compound & symmetry & case & theory & calculated E$_{gap}$ [eV] \\
\hline
PtNi$_4$ & I4/mmm, No. 139 & spin polarization neglected & LDA & 0.0 \\